{"formula": "barium palladium fluoride BaPdF6", "sg": "No. 225", "xc": "DFT (PBEsol)", "remark": "without LO-TO splitting", "ω_max(Γ) [1/cm]": 592}
{"formula": "ordered In0.4Al0.6As0.4Sb0.6", "sg": "No. 160", "case": "-3% biaxial strain in the (0001) plane", "xc": "HSE06 hybrid DFT", "remark": "without LO-TO splitting", "ω_max(Γ) [1/cm]": 373}
{"formula": "TeSe2", "sg": "No. 166", "xc": "HSE06+D3", "theoretical minimum direct band gap [eV]": 0.626}
{"formula": "hafnium silicide Hf3Si", "sg": "No. 139", "xc": "SevenNet-0 (machine-learned potential)", "formation energy from the elements [eV/atom]": -0.25}
{"formula": "Y4GePTe2", "sg": "No. 10", "xc": "optPBE-vdW", "formation energy from the elements [eV/atom]": -1.46}
{"formula": "ordered Ba0.25Sr0.75O", "sg": "No. 221", "case": "-1% biaxial strain in the (001) plane", "xc": "HISS", "theoretical band gap [eV]": 4.46}
{"formula": "Zr2Mo2CN3", "sg": "No. 65", "case": "on the lattice of Zr2Nb2CN3", "xc": "MS-B86bl", "average DOS within approximately ±0.2 eV of the Fermi level [states/eV per atom]": 0.528}
{"formula": "zinc rhodium nickel carbide ZnRh2NiC", "sg": "No. 123", "xc": "HSE06 hybrid DFT", "formation energy from the elements [eV/atom]": -0.24}